DFT results

[optB88-vdW//rev-vdW-DF2] HN(CH3)2 adsorbed on Mo(111) (remark: the same calculation in rev-vdW-DF2 missed its lab check on binding energies): harmonic-oscillator adsorption free energy at 10 Pa, 200 °C = -0.13 eV, harmonic-oscillator adsorption free energy at 10 Pa, 300 °C = 0.11 eV, harmonic-oscillator adsorption free energy at 10 Pa, 400 °C = 0.34 eV